Calculated properties

[rVV10] tantalum molybdenum nitride (Ta5Mo3N8) (No. 38) (remark: doubtful: it includes the strain energy of another functional's geometry): ΔEf = -0.74 eV/atom
[GGA-PBEsol] barium strontium lithium antimonide (BaSrLi2Sb2) (No. 164): ΔEf = -0.97 eV/atom
[HSE06 hybrid DFT] InAl5As4Bi2 (No. 156) (remark: doubtful: it includes the strain energy of another functional's geometry): ΔEf = -0.32 eV/atom
[r2SCAN meta-GGA] LuZrBi (P4/nmm): ΔEf = -0.59 eV/atom
[WC] ordered Zr0.375Ti0.625Si (No. 6): ΔEf = -0.88 eV/atom
[MS2] Sn3TiS7Te (No. 156) (remark: doubtful: it includes the strain energy of another functional's geometry): ΔEf = -0.65 eV/atom
[r2SCAN meta-GGA] magnesium indium gallium oxide (Mg2In3GaO8) (No. 166): ΔEf = -2.20 eV/atom
[r2SCAN meta-GGA] intermetallic CsSrBi (No. 129): ΔEf = -0.91 eV/atom